Crystal; Symmetry; System; observed; Method; Remark; Result
tetragonal Na₂Mn₂CS; P4mm; C(S)×, supercell size: 24 atoms, reference: pure elements; -; DFT (PBEsol); -; E_form 1.92 eV
3C-gallium phosphide; -; (110) surface, film thickness 7.8 Å; surface energy 0.94 J/m² ((110) face, fracture energy, fracture experiments); DFT (LDA); doubtful: it includes the strain energy of another functional's geometry; surface energy σ 0.97 J/m^2
monoclinic SiGeN₂O; P2₁; As(O), 25% As doping; -; HSE06@PBE; -; "computed widest gap in the density of states around EF 1.935 eV; computed ε(lowest unoccupied) − ε(highest occupied) 1.800 eV; total magnetization of the cell 1 Bohr magnetons; largest local spin magnetic moment μ_spin 0.311 Bohr magnetons"
Al2PSb; R3m; (11-20) surface, 8.2 Å film; -; rSCAN; -; E_vac − E_CBM 4.31 eV
orthorhombic titanium niobium germanide (TiNbGe₄); F222; (110) surface, film thickness 8.6 Å; -; PW91; -; mean density of states in a window of roughly ±0.2 eV centred on EF 0.679 states/eV per atom
1T-tin diselenide; -; nanosheet, 1-layer-thick film; -; DFT (LDA); -; ionization potential 6.16 eV
δ′-niobium nitride; -; -; "a = 2.968, c = 5.549 Å (δ', anti-NiAs type, 298 K); NbN (phase not stated): density 8.4 g/cm³ (298 K)"; DFT (PBE); -; "lattice constant a 2.985 Å; c lattice constant 5.571 Å; density 8.261 g/cm3; mean NN distance 2.216 Å; minimum interatomic distance 2.216 Å"
monoclinic Ga₂Al₂SiO₈; C2/m; (001) surface, film thickness 14.9 Å; -; r2SCAN+D4; -; E_vac − E_CBM 4.42 eV